DFT results

cyclo[CCHCHCHCHCH] adsorbed on Si-terminated Mo3Si(110) was studied in r2SCAN+rVV10//rev-vdW-DF2 (remark: the same calculation in rev-vdW-DF2 missed its lab check), where its formation energy referenced to gas-phase CH4 and H2 equals 7.03 eV.
aqueous Ge-O scission with H3PO4 as the etching species (Ge(OH)2F-OSiH3 cluster for SiGe oxide) (1 M etchant, 3 more waters treated explicitly, associative channel, distinct from the lowest-lying path found) was studied in PBE0-D3(BJ)/SMD//B3LYP-D4 (remark: this method missed its lab check), where its activation free energy at 25 °C (largest rise from the reactants or any earlier minimum) equals 47.8 kJ mol⁻¹.
An O atom (bonded to 2 In and 2 Zn; 2.28 Å from the defect) at an O vacancy (charge +2; the missing O was bonded to 1 In, 1 Ga and 2 Zn; nearest metals Zn at 2.0 Å, Zn at 2.3 Å, In at 2.6 Å, Ga at 2.9 Å and Ga at 3.2 Å) in In-Ga-Zn oxide (amorphous, 5:1:3 metal atomic ratio) was studied in HSE06 on r2SCAN geometries (remark: such values missed their lab check; a learned potential made the glass; includes a lasting rearrangement of the glass), where its ¹⁷O quadrupole coupling constant (C_Q) equals -1.65 MHz.
Within DFT-r2SCAN, Si3Ge (P-4m2) with Sn on 0.694% of the Si sites (2.5×10²⁰ cm⁻³) (ordered alloy, periodic array of neutral dopants, site beside 2 Si and 2 Ge, at the undoped r2SCAN lattice, site symmetry mm2, no spin-orbit coupling) (remark: not checked against measurements; another form is close in energy, and other methods may prefer it) is found to have an energy of the conduction valley at 0.33 of the way from Γ to Z relative to the band edge (undoped host) of 0.189 eV and a change on doping in the energy of the conduction valley at 0.33 of the way from Γ to Z relative to the band edge of -0.001 eV.
Within a collision-limit estimate on PBE0-D3(BJ), the gas-phase reaction Zr(NH2)(NMe2)3 → Zr(NMe2)3 + NH2 (remark: not checked against measurements) is found to have an upper-limit estimate of log10(k_∞ / s⁻¹) at T = 200 °C of -27.2, an upper-limit estimate of log10(k_∞ / s⁻¹) at T = 300 °C of -19.4 and an upper-limit estimate of log10(k_∞ / s⁻¹) at T = 400 °C of -14.0.
the aqueous conversion of [CeF3(H2O)5]⁺ (dodecahedral, singlet) to [CeF3(H2O)6]⁺ (tricapped trigonal prismatic, singlet) (balanced with H2O(l)) was studied in r2SCAN-D4/SMD//B3LYP-D4 with no outer waters (remark: not checked against measurements), where its Gibbs energy change under standard-state conditions at 25 °C equals 13.1 kJ mol⁻¹.
La2CuGe6 (Amm2, orthorhombic) (r²SCAN geometry, b < a < c setting) was studied in r2SCAN + Boltzmann transport with a constant mean free path (remark: this method missed its lab check; so anisotropic that a polycrystal's value can lie far from the mean), where its apparent carrier concentration from the magnitude of the mean Hall coefficient at 295 K equals 0.610 ×10²² cm⁻³ and its carrier Hall mobility normalised to a mean free path of 1 nm at 295 K equals 4.00 cm² V⁻¹ s⁻¹.
an isolated As⁰–Sr⁰ atom pair (energies in the center-of-mass system, collision at zero impact parameter, lowest state found) was studied in scalar-relativistic PBE0 (remark: not checked against measurements), where its apsis of the collision at 1000 eV equals 0.617 Å and its apsis of the collision at 3000 eV equals 0.4335 Å.
A surface Mg atom (bonded to 5 O, and to O of the adsorbate; 1.1 Å below the adsorbate-free surface's top heavy atom; one of 3 alike) beside the adsorbed product of the step OH* + MeSO3H → O3SMe* + H2O on MgO(111) (hydroxylated, bridging OH: 13.1 nm⁻²) (1.09 nm⁻² coverage) was studied in r2SCAN on r2SCAN+rVV10 geometries (remark: the product may have lower forms), where its Q_Bader of Mg (ground state) equals 1.67 e, its atoms-in-molecules (AIM) charge on Mg with the core vacancy present and its charge counted equals 2.31 e and its spread of initial-state Mg 2p3/2 binding-energy shifts over like sites (maximum minus minimum) equals 0.25 eV.
The reaction Hf(NEtMe)4 → Hf(NEtMe)3* + NEtMe* (Hf(NEtMe)4 = tetrakis(ethylmethylamido)hafnium) on a-Ta2O5 (4.7 OH/nm²) (1.27 nm² surface unit cell, gas-phase pressure of 10 Pa) was studied in transition-state theory on HSE06-D3(BJ)//r2SCAN+rVV10 (remark: r2SCAN+rVV10 missed its lab check on sticking probabilities; crowded by its periodic images; one patch of a glass that a learned potential made; other bonds change too; the product can fall back, so it assumes a further step that takes 1 s; the slab has a lower form; with estimated vibrations), where its log10 of the net turnover frequency in s⁻¹ at 150 °C, neglecting competing reactions equals -3.7, its log10 of the net turnover frequency in s⁻¹ at 250 °C, neglecting competing reactions equals -3.0, its log10 of the net turnover frequency in s⁻¹ at 350 °C, neglecting competing reactions equals -3.8 and its log10 of the net turnover frequency in s⁻¹ at 450 °C, neglecting competing reactions equals -5.8.
Within PBE0-D3(BJ)/SMD//B3LYP-D4, the aqueous oxidation of the Ge-Si bond of Ge(GeH3)2(OH)-SiH3 (a cluster model of SiGe) by H2O2 (3 further explicit waters, etchant at 1 mol/L, multistep oxidation) (remark: this method missed its lab check; the change with temperature is unreliable; ωB97M-V's barriers for Ge and SiGe are far above those from measured etch rates) is found to have a log₁₀(k_TST/s⁻¹) per bond (80 °C, [etchant] = 1 M) of -1.5.
Within ωB97M-V//PBE0-D3(BJ), the gas-phase reaction InH2(SH) → InH + H2S (remark: not checked against measurements) is found to have a reaction enthalpy change, ΔH_rxn (298 K) of 99.2 kJ mol⁻¹, a Δ_rG (298 K, 1 bar) of 63 kJ mol⁻¹, a Δ_rG (500 K, 1 bar) of 38 kJ mol⁻¹ and a Δ_rG (700 K, 1 bar) of 15 kJ mol⁻¹.
Within DFT-r2SCAN, a substitutional titanium dopant (Ti(Ge)) in diamond-cubic Ge (charge state q = 0) is found to have a Ti displacement from the ideal lattice site of 0.00 Å.
the gas-phase reaction BiMe2(OEt) → BiMe2 + OEt was studied in ωB97M(2)//PBE0-D3(BJ) (remark: not checked against measurements), where its reaction enthalpy for bond cleavage at 298 K equals 257.0 kJ mol⁻¹.
Within r2SCAN+rVV10, wurtzite GaN doped with 25% Sc on the cation sites (no applied stress, one quasirandom Ga36Sc12N48 supercell, lowest-energy route found for polarity inversion of 48 f.u., path unconstrained) is found to have a V_TS per cation of 24.45 Å³, a c/a ratio in the transition-state geometry of 1.590 and a computed energy gap (at the transition state) of 2.50 eV.
The aluminum vacancy (V(Al)) in Ru2Al3 (I4/mmm, tetragonal) was studied in PBEsol + transition-state theory with r2SCAN vibrations (remark: the same calculation in r2SCAN missed its lab check on diffusion in compounds; a lower path may exist; uses lower magnetic states in which it wasn't relaxed), where its lg D of the migrating defect in the [001] direction (c axis), D in cm² s⁻¹, 300 °C equals -19.0.
Within LAK on r2SCAN geometries, an O atom (bonded to 3 Zn; 2.96 Å from the defect) at an O vacancy holding one H (charge +1; as H on metal; the missing O was bonded to 1 In, 1 Ga and 1 Zn; nearest metals Zn at 1.8 Å, In at 2.0 Å, Ga at 2.8 Å, Zn at 3.0 Å and Zn at 3.3 Å) in low-density amorphous structure of InGaZnO4 at 5.24 grams per cubic centimetre (remark: such values missed their lab check; a learned potential made the glass; the structure isn't a minimum in HSE06; the sign means little, as η is near 1) is found to have a ¹⁷O quadrupole coupling constant (C_Q) of -2.89 MHz.
Within HSE06-D3(BJ)//r2SCAN+rVV10, the reaction La(N2H4)* + 3 F* → La vacancy + LaF3(N2H4)(g) at a top La atom (originally bonded to 9 F) on LaF3(0001) facet (in-plane supercell area: 1.33 nm2) (remark: not checked against measurements) is found to have an energy required for desorption of the etch product of 5.89 eV.
A substitutional copper dopant (Cu(Si)) in Si-I (charge +1, spin 1, about C3v symmetry, nucleus: Cu with 4 Si at 2.35 to 2.42 Å, part of the defect and with the most spin) was studied in DFT-HSE06 (remark: transition-metal guests' couplings missed their lab check; the ground state is unsure; much of the isotropic part may be the PAW potential's error; the orbital term is left out, and may be large), where its isotropic ⁶³Cu HFCC equals -55.5 MHz.
Within HSE06 on r2SCAN+rVV10 geometries, wurtzite AlN doped with 41.7% Sc on the cation sites ((0001) film with ε_xx = ε_yy = -1% in the film plane, one Al28Sc20N48 SQS supercell, all dipoles reversed together via the layered hexagonal structure) (remark: not checked against measurements) is found to have a ferroelectric switching barrier of 234.5 meV per formula unit.
solid Zn2(S2CNEt2)2(Et)2 (molecular crystal, sp. gr. P21/c, Z(primitive) = 2) was studied in rev-vdW-DF2, where its mean bond length ⟨d(Zn–S)⟩ equals 2.472 Å, its mean bond length ⟨d(Zn–C)⟩ equals 1.977 Å, its nearest H–H distance between neighbouring molecules equals 2.11 Å, its smallest intermolecular S–H separation equals 2.87 Å, its smallest intermolecular C–H separation equals 2.84 Å and its smallest intermolecular Zn–C separation equals 4.21 Å.
the aqueous cleavage of the Si-N bond of SiF2-NH in the ring SiF2NH(SiH2NH)2 (a cluster model of silicon nitride) by OH⁻ (3 further explicit waters, etchant at 1 mol/L, an alternative to the lowest path found, associative path) was studied in LC-ωPBE-D3(BJ)/SMD//B3LYP-D4 (remark: this method missed its lab check; ωB97M-V's Si-N barriers are far below those from measured etch rates), where its activation free energy at 25 °C (largest rise from the reactants or any earlier minimum) equals 62.1 kJ mol⁻¹.
the gas-phase dissociation Ta(NtBu)(NEtMe)3 → Ta(NtBu)(NEtMe)2 + NEtMe was studied in ωB97M-V//ωB97X-D3(BJ) (remark: not checked against measurements), where its bond dissociation energy D_0 equals 4.00 eV.
Within harmonic transition-state theory on RPBE//rev-vdW-DF2, the reaction Ru(tmm)(CO)3* + O* → Ru(CH2C(CH)CH2)(CO)3* + OH* on Ru(10-15) (tmm: trimethylenemethane) (remark: a lower path, on which other bonds change too, may exist; only an estimate, as no saddle converged) is found to have a log10 of the forward rate constant in s⁻¹ at 200 °C, per site at unit coverages of -6.3, a log10 of the forward rate constant in s⁻¹ at 300 °C, per site at unit coverages of -2.9, a log10 of the forward rate constant in s⁻¹ at 400 °C, per site at unit coverages of -0.5 and a common logarithm of the rate constant of the back reaction in s⁻¹ per site, at 300 °C and unit coverages of -6.9.